Computed values

At the PBEsol level, monoclinic BaLi₂SiSTe₂Se [Cm] shows a harmonic average of the effective mass of holes over crystal directions of 0.658 m_e, a polycrystalline shear modulus in the Voigt-Reuss-Hill approximation of 14.38 GPa, a modulus of elasticity (Hill average) of 37.18 GPa, a frequency of the highest optical mode at Γ in the computed cell of 491.8 cm^-1, a mixing energy relative to Li₂BaSiSSe₃ and Li₂BaSiSTe₃ in the Cm structure of 2.661 meV/atom and a Hill-averaged Poisson ratio of 0.293.